crystal & space group & case & functional & remark & result & lab value \\
\hline
Ge4STeSe2 & #6 & - & rev-vdW-DF2 & doubtful & mean electron effective mass 0.23 m_e & - \\
(110)-oriented B1 CdO surface & - & 6.6 Å thick film & MACE-MPA-0 (machine-learned potential) & - & surface energy 1.08 J/m2 & CdO (Fm-3m): mean surface energy = 0.5 J/m² (rough surface enthalpy from heat of dissolution of powder, heat of solution calorimetry) \\